Computed values

- BiRhTe in Pc, no. 7: r2SCAN+rVV10 density 10.04 g/cm³, ΔE vs. competing phases 74 meV/atom, cohesive energy 3.99 eV per atom, density of states at the Fermi level 0.36 per eV per atom [observed: BiRhTe (pyrite type): density 10.61 g/cm³ (298 K, X-ray density)]
- LiAlGeSe₄ in I222, no. 23: DD-RSH-CAM with spin-orbit coupling computed energy by which the lowest direct gap exceeds the band gap with the DD-RSH-CAM functional 0.20 eV
- Li3AgO2 in Ibam: r2SCAN meta-GGA formation energy per atom -1.47 eV per atom
- BaCaSiS₄ in Pnma, no. 62: DFT (PBEsol) density 3.07 g/cm³